{"formula": "monoclinic ordered WVS₃.₅Se₀.₅", "sg": "Pm, #6", "xc": "PBE+D3(BJ)", "lattice parameter along the a axis [Å]": 5.488, "unit-cell parameter b [Å]": 3.165, "cell length c [Å]": 11.91}
{"formula": "orthorhombic VTaO₄", "sg": "Cmmm, #65", "xc": "PBE", "lattice parameter along the a axis [Å]": 6.617, "unit-cell parameter b [Å]": 6.742, "cell length c [Å]": 3.036, "D_calc [g/cm3]": 7.255, "avg. NN distance r_NN [Å]": 2.003, "closest atom–atom distance [Å]": 1.996}
{"formula": "Au", "sg": "Fm-3m", "xc": "LDA", "lattice parameter along the a axis [Å]": 4.055, "D_calc [g/cm3]": 19.62, "avg. NN distance r_NN [Å]": 2.867, "avg. distance from Au to its 12 NNs [Å]": 2.867, "expt.": "a = 4.078 Å (fcc, 298 K), density = 19.3 g/cm³ (pure)"}
{"formula": "Fe", "case": "(001)-cut slab, ~9 Å thick", "xc": "PBE", "lattice parameter along the a axis [Å]": 2.460, "avg. NN distance r_NN [Å]": 2.460, "z_max − z_min of the atomic positions [Å]": 7.837}
{"formula": "rhombohedral NaTlO₂", "sg": "R3̄m, #166", "xc": "r2SCAN", "lattice parameter along the a axis [Å]": 3.370, "cell length c [Å]": 16.38, "expt.": "a = 3.35, c = 16.5 Å (α-NaFeO2 type)"}
{"formula": "orthorhombic ordered Ge₀.₅Si₀.₅O₂", "sg": "Cmmm, #65", "xc": "PBEsol", "lattice parameter along the a axis [Å]": 6.086, "unit-cell parameter b [Å]": 6.142, "cell length c [Å]": 2.795}
{"formula": "NiCu2", "sg": "Fm-3m", "xc": "PBE", "lattice parameter along the a axis [Å]": 5.491}
{"formula": "monoclinic Sn₂Si₅Ge₇", "sg": "Cm, #8", "xc": "r2SCAN", "lattice parameter along the a axis [Å]": 6.972, "unit-cell parameter b [Å]": 28.33, "cell length c [Å]": 4.034}
{"formula": "tetragonal K₃NbO₈", "sg": "I4̄2m, #121", "case": "Rb replacing K (8-fold site), substitution level 1/12", "xc": "r2SCAN", "lattice parameter along the a axis [Å]": 6.840, "cell length c [Å]": 7.792, "avg. dopant–NN distance (8 neighbors) [Å]": 2.807, "lattice volume change on a per-atom basis [%]": 1.332}
{"formula": "rhombohedral Ag₂SiTeO₆", "sg": "R3, #146", "case": "Ge replacing Si, substitution level 1/4", "xc": "LDA", "lattice parameter along the a axis [Å]": 5.000, "cell length c [Å]": 16.55, "avg. dopant–NN distance (6 neighbors) [Å]": 1.902, "lattice volume change on a per-atom basis [%]": 1.075}
{"formula": "trigonal SnPtSe₄", "sg": "P3̄m1, #164", "case": "Cr replacing Pt, substitution level 1/4", "xc": "rVV10", "lattice parameter along the a axis [Å]": 3.874, "cell length c [Å]": 11.12, "avg. dopant–NN distance (6 neighbors) [Å]": 2.580, "lattice volume change on a per-atom basis [%]": -0.571}
{"formula": "Mg3Cd3S5Se", "sg": "P3m1", "xc": "PBE", "lattice parameter along the a axis [Å]": 4.158, "cell length c [Å]": 20.19}
{"formula": "alpha-cristobalite SiO₂", "xc": "PBE", "lattice parameter along the a axis [Å]": 5.074, "cell length c [Å]": 7.073, "expt.": "a = 4.96, c = 6.94 Å (α-cristobalite)"}
{"formula": "MgZn3O4", "sg": "P3m1", "case": "Sn substituting for Zn (site 1 of 6), 4.17% Sn", "xc": "PBEsol", "lattice parameter along the a axis [Å]": 3.260, "cell length c [Å]": 20.92, "avg. dopant–NN distance (4 neighbors) [Å]": 2.175, "lattice volume change on a per-atom basis [%]": 1.454}
{"formula": "orthorhombic ordered HgS₀.₂Te₀.₈", "sg": "Imm2, #44", "case": "Bi replacing Te (site 1 of 2), doped with 25% bismuth", "xc": "PBEsol", "lattice parameter along the a axis [Å]": 4.430, "unit-cell parameter b [Å]": 22.73, "cell length c [Å]": 6.533, "avg. dopant–NN distance (4 neighbors) [Å]": 2.843, "lattice volume change on a per-atom basis [%]": 0.910}
{"formula": "rh-In₂O₃", "case": "Sn replacing In, substitution level 1/12", "xc": "PBEsol", "lattice parameter along the a axis [Å]": 5.536, "cell length c [Å]": 14.58, "avg. dopant–NN distance (6 neighbors) [Å]": 2.124, "lattice volume change on a per-atom basis [%]": 0.831}